{"formula": "Ni₄Ti₃Ge₄", "sg": "#71", "xc": "DFT (PBEsol)", "density of states within about 0.4 eV of the Fermi energy [states/eV per atom]": 0.602}
{"formula": "YC12", "sg": "Fm-3m", "case": "on the lattice of YB12", "xc": "SCAN", "density of states within about 0.4 eV of the Fermi energy [states/eV per atom]": 0.331}